adsorbate-free β-Si3N4(0001), C atom (bonded to 2 C and F) of intact adsorbed hexafluorobutadiene, adsorption density 0.67 nm⁻² by r2SCAN+rVV10 (remark: the surface is metastable, as it has a lower form; at best metastable, as a reacted form is lower) → minimum C–C bond length 1.32 Å, longest C-C bond distance 1.51 Å, interatomic distance between bonded C and F atoms 1.45 Å, height h above the top non-H atom of the adsorbate-free slab 2.0 Å